Computed values

Within r2SCAN, an O atom (bonded to 1 In, 1 Ga and 1 Zn at 1.81 to 2.18 Å) in a-InGaZnO4 obtained at a quenching rate of 3 K ps⁻¹ (quenched, defect-free, sample ID 2) (remark: such values missed their lab check; a learned potential made the glass; the sign means little, as η is near 1) is found to have a ¹⁷O quadrupole coupling C_Q (eQV_zz/h) of 3.19 MHz and a quadrupolar asymmetry parameter ηQ of 0.91.